{"formula": "tetragonal Hf3TiO8", "sg": "I-42m", "xc": "SCAN", "remark": "doubtful: it includes the strain energy of another functional's geometry", "ΔE_mix vs. P42/nmc HfO2 and P42/nmc TiO2 [meV atom⁻¹]": -27.46}
{"formula": "tetragonal HfTi3O8", "sg": "I-42m", "xc": "PBE+U", "remark": "doubtful: it includes the strain energy of another functional's geometry", "ΔE_mix vs. P42/nmc HfO2 and P42/nmc TiO2 [meV atom⁻¹]": -10.71}
{"formula": "tetragonal HfTiO4", "sg": "I4_1/a", "xc": "r2SCAN meta-GGA", "remark": "doubtful: the cell and its end members may not have kept one structure", "ΔE_mix vs. P42/nmc HfO2 and P42/nmc TiO2 [meV atom⁻¹]": -60.15}